- Sr3Mg4In2 [C2/m]: DFT (r2SCAN) Vzz(In) 13.7 ×10²¹ V/m², quadrupole asymmetry parameter for indium 0.18, magnitude of e²qQ/h at the In site 256 MHz, highest NQR transition frequency for In 42.6 MHz
- C12H20Cl2CuN4O12 [P-1]: r2SCAN+rVV10 magnitude of e²qQ/h at the Cl site 1.50 MHz, highest NQR transition frequency for Cl 0.755 MHz
- RuHCl6 [C2/m]: r2SCAN+rVV10 nearest-neighbour H–Cl distance 1.56 Å, nearest-neighbour Ru–Cl distance 2.27 Å
- SrPd4Pt [Cmmm]: DFT (r2SCAN) worst-axis ρ0λ 14.7 ×10⁻¹⁶ Ω m²